BaScSi in P4/nmm, (100) surface, 4.8 Å film | DFT (PBEsol) | density of states within about 0.2 eV of the Fermi level: 1.689 states/eV per atom
Ca$_{5}$Se$_{4}$Te in I4/m, no. 87 | PET-MAD-S 1.6 (machine-learned potential) | formation energy: -2.23 eV/atom
NbAu$_{3}$Te$_{4}$ in P$\bar{4}$3m, no. 215, As$_\text{Te}$, sublattice concentration 1/16 | DFT (r2SCAN) (remark: doubtful) | substitution energy: 0.67 eV
Au$_{3}$V$_{2}$ in P4/nmm, no. 129, (1 1 0) face, film thickness 7.0 Å | DFT (r2SCAN) (remark: not the ground state; doubtful) | work function: 4.59 eV
AlCu$_{2}$Ni$_{3}$ in P$\bar{3}$m1, no. 164 | PET-OMat-S (machine-learned potential) | elastic constant C44: 61.04 GPa | Poisson's ratio (Hill average): 0.313 | longitudinal speed of sound in a polycrystal: 5.752 km/s | transverse speed of sound in a polycrystal: 3.003 km/s | elastic Debye temperature: 444.1 K
Ge$_{2}$Sb$_{4}$S$_{3}$Te$_{5}$ in Cm, no. 8, In$_\text{Ge}$ (site 2 of 2), sublattice concentration 1/6 | rVV10 | substitution energy: -0.11 eV
Al$_{8}$NiSc$_{2}$ in P4/mmm, no. 123 | hybrid DFT (HSE06) | density of states within about 0.4 eV of the Fermi level: 0.266 states/eV per atom
SrS$_{3}$ in P$\bar{4}$2$_{1}$m, no. 113 | DFT (PBEsol) | static dielectric constant: 14.1
BaLa2Zn3 in P4/mmm, (110) surface, 8.0 Å film | hybrid DFT (HSE06) (remark: doubtful: it includes the strain energy of another functional's geometry) | surface energy: 0.66 J/m2
Ga4NP2As in P3m1, neutral As vacancy, 32-atom cell | hybrid DFT (HSE06) | density of states within about 0.4 eV of the Fermi level: 0.085 states/eV per atom
Y3Co2 in P-3m1, (10-11) surface, 9.8 Å film | DFT (LDA) (remark: doubtful: it includes the strain energy of another functional's geometry) | surface energy: 1.29 J/m2
LaPt2Ni in C2/m, Zr substituting for La (20-fold site), 1 in 9 | WC | density of states within about 0.4 eV of the Fermi level: 0.764 states/eV per atom | net spin moment of the cell: 0.005 μB | largest spin moment on one atom: 0.001 μB
Rh$_{2}$NpGe$_{2}$ in I4/mmm, no. 139, (1 0 0) face, film thickness 4.0 Å | DFT (r2SCAN) | net magnetic moment: 0.78 μB/atom
Zr2Mo2C3 in R3m, neutral Zr interstitial, 28-atom cell, from the pure elements | DFT (r2SCAN) | formation energy: 4.00 eV
CuAuSn in F-43m, (110) surface, 4.3 Å film | r2SCAN+SOC (remark: doubtful) | density of states within about 0.2 eV of the Fermi level: 0.620 states/eV per atom
Pb$_{4}$SSe$_{3}$ in P2$_{1}$/m, no. 11, (1 0 0) face, film thickness 8.6 Å | hybrid DFT (HSE06) | surface energy: 0.23 J/m2
Al$_{3}$In$_{4}$As$_{6}$Sb in Cm, no. 8, neutral V$_\text{As}$ (site 3 of 6), 42-atom host supercell | hybrid DFT (HSE06) (remark: doubtful) | net spin moment of the cell: 0.500 μB | largest spin moment on one atom: 0.082 μB
CuPdCo8Ni in Cm | DFT (r2SCAN) | formation energy: 0.03 eV/atom
Al$_{4}$CuCo$_{2}$Ru in I4/mmm, no. 139, (1 0 0) face, film thickness 3.9 Å | PBEsol+DMFT | largest lasting moment of a d shell in the paramagnet: 1.045 μB | largest instantaneous moment of a d shell: 1.588 μB | mass enhancement of the quasiparticles: 3.356
ZrHfSiGeO$_{8}$ in I$\bar{4}$m2, no. 119 | optB88-vdW | hole mass (harmonic mean over directions): 2.610 m_e
BiSb$_{3}$SeTe$_{5}$, neutral V$_\text{Te}$ (site 2 of 5) in a sheet, 20-atom host supercell | DFT (PBEsol) (remark: doubtful) | electron affinity: 4.34 eV
Cu$_{3}$Fr$_{3}$As$_{2}$ in R$\bar{3}$m, no. 166, S$_\text{As}$, sublattice concentration 1/8 | r2SCAN+D3(BJ) (remark: doubtful) | substitution energy: -0.42 eV
AgGa6 in P4/mmm, Al substituting for Ga (12-fold site), 1 in 24 | hybrid DFT (HSE06) | substitution energy: -0.05 eV
PbCuY in P6$_{3}$mc, no. 186, (10$\bar{1}$0) face, film thickness 7.9 Å | DFT (r2SCAN) | work function: 4.37 eV